- monoclinic ZrO$_2$ in P2$_1$/c, Ge-for-Zr substitution neighboring a N-for-O substitution (GeZr–NO), charge 0, spin 1/2, on the O site with 3 Zr at a mean 2.09 Å, about C1 symmetry, nucleus: Zr with 6 O at 2.03 to 2.27 Å and 1 N at 2.28 Å, 2.28 Å from the atom with the most spin: hybrid DFT (HSE06) (remark: this charge is never the stable one; the isotropic part is numerically unsure by about 3 MHz; the isotropic part lacks core polarization) isotropic ⁹¹Zr hyperfine coupling a 14.2 MHz
- HfZrO$_4$ in Pc, Sr-for-Hf substitution neighboring a W-for-Hf substitution (SrHf–WHf), polar orthorhombic phase, Hf and Zr in alternate (001) planes, charge +1, spin 1/2, about C1 symmetry, nucleus: Zr with 7 O at 2.02 to 2.33 Å, 2.1 Å from the atom with the most spin: hybrid DFT (HSE06) (remark: this charge is never the stable one; the isotropic part is numerically unsure by about 3 MHz; the isotropic part lacks core polarization) isotropic ⁹¹Zr hyperfine coupling a 15.1 MHz
- tetragonal ZrSiO$_4$ in I4$_1$/amd, La-for-Zr substitution neighboring an Y-for-Zr substitution (LaZr–YZr), charge 0, spin 1, about C1 symmetry, nucleus: Zr with 8 O at 2.05 to 2.30 Å, 2.12 Å from the atom with the most spin: DD-PBE0 on HSE06 geometries (remark: the defect's images may have set the spin's place; the isotropic part is numerically unsure by about 3 MHz; the isotropic part lacks core polarization) isotropic ⁹¹Zr hyperfine coupling a 5.53 MHz
- ferroelectric orthorhombic HfO$_2$, Zr-for-Hf substitution neighboring an O interstitial (Zr$_{\mathrm{Hf}}$–O$_{\mathrm{i}}$), charge +1, spin 1/2, about C1 symmetry, nucleus: Zr with 8 O at 2.05 to 2.30 Å, part of the defect, 2.2 Å from the atom with the most spin: r2SCAN on HSE06 geometries (remark: this charge is never the stable one; the isotropic part is numerically unsure by about 3 MHz; the electron may be partly the host's own; the isotropic part lacks core polarization; in a test radical the isotropic part was over 25% off the all-electron value) isotropic ⁹¹Zr hyperfine coupling a 5.41 MHz